Computed values

CuZn₃Te₄ (space group #215); PET-OMat-S (machine-learned potential); formation energy -0.35 eV/atom
Nb₆PtAl (space group #200); PET-MAD-S 1.6 (machine-learned potential); volume 17.5 Å³/atom
Ca₂LaNbO₆ (space group #12); AM05; mean electron effective mass 0.87 m_e
Mg6La4CdAg (space group Fmm2); DFT-r2SCAN; lowest optical phonon at the zone centre (negative if imaginary) 31.71 cm⁻¹
KCuH₂ (space group #12), +3% uniaxial deformation along [001], cell otherwise fixed; DFT-PBEsol; static dielectric constant 10.1
GaAl3N4 (space group R3m), -2% biaxial strain in the (0001) plane; CHGNet 0.3.0+D3(BJ) (machine-learned potential); energy relative to the unstrained cell 10.44 meV/atom; mean in-plane stress, positive in tension -7.822 GPa
ZrPdNiGa (space group #216), cell parameters taken from ZrPdNiSn; DFT-r2SCAN; density of states within about 0.2 eV of the Fermi level 0.734 states/eV per atom; mean Fermi velocity 3.735 10⁵ m/s; largest spin moment on one atom 0.000 μB
B2 cesium bromide; DD-r²SCANH; calculated band gap 7.19 eV; vs observed: band gap 7.3 eV
ordered Na₀.₅Li₀.₅SnCl₃ (space group #146); PET-MAD-S 1.6 (machine-learned potential) (remark: without LO-TO splitting); highest zone-center phonon frequency 277 cm-1
Mo5W (space group P4/mmm); DFT-HSE06; calculated band gap 0.00 eV
Li₂ZnSiTe₄ (space group #121); DFT-HSE06; mean electron effective mass 0.25 m_e
ordered Li₃Sb₀.₅As₀.₅ (space group #129), (2+2) SL; DFT-r2SCAN; volume 15.8 Å³/atom